{"compound": "CaIn2Cl4", "space_group": "C2/m", "method": "r2SCAN+rVV10", "ρ_calc [g/cm3]": 3.264, "⟨dNN⟩ [angstrom]": 2.781, "b-axis lattice constant [angstrom]": 4.006, "lattice constant c [angstrom]": 8.749, "∠(a, c) of the conventional cell [degrees]": 112.9, "average Ca-site bond length (6 nearest neighbors) [angstrom]": 2.715}
{"compound": "Hf3Ti2SSe9", "space_group": "P3m1", "method": "r2SCAN+rVV10", "ρ_calc [g/cm3]": 6.410, "⟨dNN⟩ [angstrom]": 2.607, "cell parameter a [angstrom]": 3.666, "lattice constant c [angstrom]": 30.58, "average Ti-site bond length (6 nearest neighbors) [angstrom]": 2.578}